Computed values

## SrRhPtGa2 (I-4m2)
DFT-r2SCAN results
remark: metallic, and in good metals electrons carry most of the heat
bulk over shear modulus: 1.84
longitudinal sound speed: 4.09 km/s
transverse sound speed: 2.30 km/s
mean sound speed: 2.56 km/s
Debye temperature: 284 K
minimum lattice thermal conductivity: 0.67 W/(m K)

## BaFeNpO₅ (barium iron neptunium oxide) (C2/c, No. 15)
r2SCAN+U results
field gradient Vzz (Ba): 19.8 ×10²¹ V/m²
field gradient's asymmetry (Ba): 0.18
quadrupole coupling size (Ba): 113 MHz
highest NQR line (Ba): 56.9 MHz
field gradient Vzz (Fe): -14.6 ×10²¹ V/m²
field gradient's asymmetry (Fe): 0.26